With DFT (LDA), we obtain for ZrTiCoNiGe2 [Pm] a density of states within about 0.4 eV of the Fermi energy of 0.738 states/eV per atom. With vdW-DF2, we obtain for Au substituting for Cu in HfCu2 [P6/mmm] (1 in 24) a density of states within about 0.4 eV of the Fermi energy of 0.549 states/eV per atom. Calculations on InTi2S [R3m] with DFT-PBEsol yield a density of states within about 0.4 eV of the Fermi energy of 0.721 states/eV per atom. Calculations on SnPdCu2 [Pmn21] with DFT-PBEsol yield a density of states within about 0.4 eV of the Fermi energy of 0.353 states/eV per atom. Calculations on Zn4TaZr5 [P4/mmm] with DFT-r2SCAN yield a density of states within about 0.4 eV of the Fermi energy of 0.710 states/eV per atom. Calculations on a neutral P vacancy (V_P) in SnPd4BaP2 [P4/mmm] (32 atoms per supercell) with DFT-r2SCAN yield a density of states within about 0.4 eV of the Fermi energy of 0.523 states/eV per atom. Calculations on CuSr2O3 [Immm] with DFT (LDA) yield a density of states within about 0.4 eV of the Fermi energy of 0.138 states/eV per atom. With WC, we obtain for Ta3Si2 [P4/mbm] a density of states within about 0.4 eV of the Fermi energy of 0.534 states/eV per atom. With DFT-PBEsol, we obtain for a neutral Ti vacancy in TiWCoPt [Pmmm] (32-atom cell) a density of states within about 0.4 eV of the Fermi energy of 0.944 states/eV per atom. With DFT-HSE06, we obtain for Mo8VTi15Zr8 [I4mm] a density of states within about 0.4 eV of the Fermi energy of 1.043 states/eV per atom. With DFT-r2SCAN, we obtain for Nb2TaGe2 [P4/mbm] a density of states within about 0.4 eV of the Fermi energy of 0.501 states/eV per atom. Calculations on EuCuSb [P63/mmc] with PBEsol+SOC yield a density of states within about 0.4 eV of the Fermi energy of 1.918 states/eV per atom, a largest atomic spin magnetic moment of 6.521 Bohr magnetons and a largest single-atom μ_orb (magnitude) of 0.369 Bohr magnetons. Calculations on Mo6SrS8 [R-3] with mBEEF yield a density of states within about 0.4 eV of the Fermi energy of 0.511 states/eV per atom. With DFT-PBEsol, we obtain for Rh2NiAl3 [P4/mmm] a density of states within about 0.4 eV of the Fermi energy of 0.376 states/eV per atom. Calculations on Mo3TaSe6Te2 [Cm] with HSE06+D3(BJ) yield a density of states within about 0.4 eV of the Fermi energy of 0.291 states/eV per atom. Calculations on substitutional Cr on the Ir site (Cr_Ir) in L12 Ir3Nb (1 out of 24) with r2SCAN+rVV10 yield a density of states within about 0.4 eV of the Fermi energy of 0.392 states/eV per atom, a spin polarization near the Fermi level of -2.13 %, a net spin magnetisation per cell of 2.649 Bohr magnetons and a largest atomic spin magnetic moment of 2.735 Bohr magnetons. Calculations on substitutional Ni on the Pd site (Ni_Pd) (next to 6 Sn and 3 Y) in SnPdY [P31m] (1 out of 9) with DFT-HSE06 yield a density of states within about 0.4 eV of the Fermi energy of 0.308 states/eV per atom. Calculations on Pb4S7O [R3] with MS2 yield a density of states within about 0.4 eV of the Fermi energy of 0.433 states/eV per atom. Calculations on HfTi3VN5 [Cm] with HSEsol yield a density of states within about 0.4 eV of the Fermi energy of 0.268 states/eV per atom. With r2SCAN+SOC, we obtain for Sc on a lattice site (Sc_Au) in face-centered cubic Au (1 out of 27) a density of states within about 0.4 eV of the Fermi energy of 0.334 states/eV per atom. With HSE12s, we obtain for substitutional Zn on the Al site (Zn_Al) (site 1 of 3) in Al3AuNi4 [P4/mmm] (1 out of 12) a density of states within about 0.4 eV of the Fermi energy of 0.350 states/eV per atom. With LDA (VWN), we obtain for WTa2Ge6 [C222] a density of states within about 0.4 eV of the Fermi energy of 0.337 states/eV per atom. Calculations on substitutional Cd on the vanadium site (Cd_V) in Ir3V [Pm-3m] (1 out of 8) with r2SCAN+SOC yield a density of states within about 0.4 eV of the Fermi energy of 0.613 states/eV per atom. Calculations on La3Au2Cu4 [C2/m] with DFT-HSE06 yield a density of states within about 0.4 eV of the Fermi energy of 0.569 states/eV per atom.